DFT results

Compound & System & Theory & Remark & Result \\
\hline
rearranged model of OH-containing a-SiO2 with HCl adsorbed at an areal density of 4.1 nm⁻² & 1.45 nm² cell & r²SCAN+rVV10 & a rebuilt layer, which a real surface needn't reach; from a provisional projection; one patch of a glass that a learned potential made & back-bond strength as mean ICOHP before modification, O–Si bonds that stay intact at surface O bonding to 1 added H -8.80 eV; ⟨ICOHP⟩ of intact O–Si backbonds, after modification, surface O with 1 added H -9.01 eV \\
H-passivated Si(111) (one H per top Si atom) in which 5.2 H/nm² have been swapped for I & 1.15 nm² cell & r²SCAN+rVV10 & from a provisional projection & initial-state average ICOHP of the back bonds to Si left unbroken, for surface Si that gains 1 added I neighbors -5.55 eV; avg. ICOHP (Si–Si back bonds, intact), after modification, surface Si bound to 1 added I -5.51 eV \\